DFT results

According to HSE12s, HgBe₄SSe₄ (space group #160) has a calculated band gap of 1.6 eV.